Computed values

Q: What does HSE06 ΔSCF give for a Si atom (bonded to 4 O at 1.61 to 1.62 Å; bonded to the added O; 4.7 Å into the amorphous SiO2 from the interface) at interstitial O (charge -1; spin moment 1 μB; 4.1 Å into the amorphous SiO2 from the interface) in a stack of SiO2 on (001)-oriented Si with 1.5% compressive biaxial strain applied (remark: atoms' shifts narrowly missed their lab check; one small model of the interface; the mean of any spin-split line; includes a wider rearrangement of the stack; atoms move off their sites; a lower structure may be missing; the frozen core made Si's shifts 12% too large in test molecules; not converged with the cell's size)?
A: The Si 2p core-level shift relative to the same atom in the defect-free structure is -0.42 eV.